Calculated properties

formula  symmetry  case  functional  remark  result
CuInO2  R3m  (11-20) surface, 5.1 Å film  DFT (PBEsol)  -  average distance from each atom to its closest neighbor 1.979 Å; slab thickness between the outermost nuclei 3.603 Å; minimum nearest-neighbour distance 1.871 Å
PtAs  P63/mmc  (11-20) surface, 7.8 Å film  DFT (PBEsol)  -  average distance from each atom to its closest neighbor 2.478 Å; slab thickness between the outermost nuclei 6.926 Å; minimum nearest-neighbour distance 2.473 Å
C54 titanium disilicide(001) surface  Fddd  8.5 Å thick layer  DFT (PBEsol)  -  average distance from each atom to its closest neighbor 2.503 Å; slab thickness between the outermost nuclei 6.397 Å; minimum nearest-neighbour distance 2.479 Å
YScAlN3  P3m1  (11-20) surface, 9.5 Å film  DFT-LDA  -  average distance from each atom to its closest neighbor 2.030 Å; slab thickness between the outermost nuclei 8.528 Å; minimum nearest-neighbour distance 1.860 Å
ZrTiN  Cmmm  (010) surface, 15.4 Å film  DFT (PBE)  -  average distance from each atom to its closest neighbor 2.149 Å; slab thickness between the outermost nuclei 14.39 Å; minimum nearest-neighbour distance 2.096 Å
TiGeSi(110) surface  F222  8.5 Å thick layer  DFT (PBE)  -  average distance from each atom to its closest neighbor 2.546 Å; slab thickness between the outermost nuclei 7.605 Å; minimum nearest-neighbour distance 2.500 Å
rutile germania(100) surface  P4_2/mnm  11.1 Å thick layer  DFT (PBEsol)  -  average distance from each atom to its closest neighbor 1.868 Å; slab thickness between the outermost nuclei 10.85 Å; minimum nearest-neighbour distance 1.833 Å
ordered Ge0.5Si0.5O2(010) surface  Cmmm  6.1 Å thick layer  DFT (PBEsol)  -  average distance from each atom to its closest neighbor 1.778 Å; slab thickness between the outermost nuclei 5.599 Å; minimum nearest-neighbour distance 1.689 Å
L12 Pt3Mn(111) surface  Pm-3m  8.9 Å thick layer  DFT (PBEsol)  -  average distance from each atom to its closest neighbor 2.697 Å; slab thickness between the outermost nuclei 6.765 Å; minimum nearest-neighbour distance 2.674 Å
AgAl  P-6m2  (11-20) surface, 8.9 Å film  DFT (PBE)  -  average distance from each atom to its closest neighbor 2.711 Å; slab thickness between the outermost nuclei 7.183 Å; minimum nearest-neighbour distance 2.669 Å
BiPb(110) surface  P4/mmm  7.5 Å thick layer  DFT (PBE)  -  average distance from each atom to its closest neighbor 3.444 Å; slab thickness between the outermost nuclei 4.847 Å; minimum nearest-neighbour distance 3.411 Å
TaMn2  P63/mmc  (10-10) surface, 8.2 Å film  DFT (PBEsol)  doubtful  average distance from each atom to its closest neighbor 2.381 Å; slab thickness between the outermost nuclei 6.596 Å; minimum nearest-neighbour distance 2.113 Å
Sc4InN5  C2/m  (100) surface, 18.4 Å film  DFT (PBEsol)  -  average distance from each atom to its closest neighbor 2.146 Å; slab thickness between the outermost nuclei 17.07 Å; minimum nearest-neighbour distance 1.997 Å
TiHfCN  R3m  (11-20) surface, 4.7 Å film  DFT (PBE)  -  average distance from each atom to its closest neighbor 2.104 Å; slab thickness between the outermost nuclei 3.241 Å; minimum nearest-neighbour distance 2.067 Å
In3PAsSb(010) surface  Imm2  4.4 Å thick layer  DFT (PBEsol)  -  average distance from each atom to its closest neighbor 2.579 Å; slab thickness between the outermost nuclei 4.165 Å; minimum nearest-neighbour distance 2.474 Å
Mo2WTa2(100) surface  C2/m  19.6 Å thick layer  DFT (PBE)  -  average distance from each atom to its closest neighbor 2.697 Å; slab thickness between the outermost nuclei 17.97 Å; minimum nearest-neighbour distance 2.559 Å
lithium gallium sulfide(10-10) surface  P-3m1  9.2 Å thick layer  DFT (PBEsol)  -  average distance from each atom to its closest neighbor 2.448 Å; slab thickness between the outermost nuclei 8.265 Å; minimum nearest-neighbour distance 2.351 Å
NbTiSi4(110) surface  F222  6.2 Å thick layer  DFT (PBEsol)  -  average distance from each atom to its closest neighbor 2.447 Å; slab thickness between the outermost nuclei 5.568 Å; minimum nearest-neighbour distance 2.380 Å
Pt3Te2SSe3  -  two-dimensional crystal  DFT (PBEsol)  -  average distance from each atom to its closest neighbor 2.485 Å; thickness excluding van der Waals radii 2.738 Å; lattice parameter a 6.504 Å; average distance from S to its 3 nearest neighbors 2.381 Å; average distance from Te to its 3 nearest neighbors 2.633 Å
MoTaN2  -  slab model of the (10-10) surface, thickness ~8 Å, C replacing the outermost N atoms  DFT (PBE)  -  average distance from each atom to its closest neighbor 2.133 Å; thickness excluding van der Waals radii 6.247 Å; separation between a replacement atom and the closest atom in the rest of the thin film 2.062 Å
6R-tantalum(IV) sulfide  -  two-dimensional crystal, 3-layer-thick film  PBE+D3(BJ)  -  average distance from each atom to its closest neighbor 2.467 Å; thickness excluding van der Waals radii 14.80 Å; mean layer spacing 5.840 Å
ordered Hf0.5Zr0.5Se2  P2_1/m  two-dimensional crystal, layer count 1  PBE+D3(BJ)  -  average distance from each atom to its closest neighbor 2.677 Å; thickness excluding van der Waals radii 3.189 Å; lattice parameter a 3.756 Å; b-axis length 12.94 Å
Sn2Ti3Sb2(100) surface  C2/m  13.1 Å thick layer  DFT (PBEsol)  -  average distance from each atom to its closest neighbor 2.755 Å; slab thickness between the outermost nuclei 11.56 Å; minimum nearest-neighbour distance 2.733 Å
Sb4Se3Te3  C2/m  (010) surface, 8.3 Å film  DFT (PBEsol)  -  average distance from each atom to its closest neighbor 2.678 Å; slab thickness between the outermost nuclei 8.232 Å; minimum nearest-neighbour distance 2.562 Å